Within BEEF-vdW, rhombohedral VMn₃Ag₃S₈ [No. 166] (+1.5% biaxial strain parallel to (0001)) is found to have a net moment of 0.86 μB per atom.
Within HSE06 hybrid DFT, trigonal Rh₂SrBa₃O₈ [No. 164] is found to have a net moment of 0.14 μB per atom.
cubic FeMn₂Si [No. 216] was studied in HSE06 hybrid DFT (remark: doubtful), where its net moment equals 0.50 μB per atom.
monoclinic Co₁₀WCr [No. 8] was studied in WC (remark: doubtful), where its net moment equals 0.79 μB per atom.
MnFe3PtNi3 [P-4m2] was studied in TASK, where its net moment equals 0.04 μB per atom.
MoTlOCl4 [C2] (+3% uniaxial strain along [001]) was studied in r²SCAN+rVV10, where its net moment equals 0.14 μB per atom.
Within DFT-LDA, FeNiSi [P63/mmc] is found to have a net moment of 0.41 μB per atom.
RbFeO6I [P312] was studied in DFT (PBEsol), where its net moment equals 0.22 μB per atom.
KMnBiCl6 [P312] was studied in DFT (PBEsol), where its net moment equals 0.56 μB per atom.
Within r2SCAN meta-GGA, orthorhombic Cu₂Ni₂Co [No. 44] (at the lattice parameters of RuNi₂Cu₂) is found to have a net moment of 0.60 μB per atom.
Within BEEF-vdW, triclinic Cd₂NiC₁₀N₄O₈H₁₄Cl₄ [No. 2] is found to have a net moment of 0.05 μB per atom.
rhombohedral CrAgTe₂ [No. 166] was studied in DFT (PBEsol), where its net moment equals 0.75 μB per atom.
tetragonal GaFeO₄ [No. 109] (+1.6% biaxial strain parallel to (001)) was studied in OFR2, where its net moment equals 0.00 μB per atom.
Within DFT (PBEsol), orthorhombic NiRh₂Cs₂S₄ [No. 63] is found to have a net moment of 0.03 μB per atom.
orthorhombic FeMnGe [No. 59] (+1.6% biaxial strain parallel to (001)) was studied in HSE06 hybrid DFT, where its net moment equals 1.98 μB per atom.
hexagonal Ir₃PuB₂ [No. 191] (+0.8% biaxial strain parallel to (0001)) was studied in r2SCAN meta-GGA, where its net moment equals 0.88 μB per atom.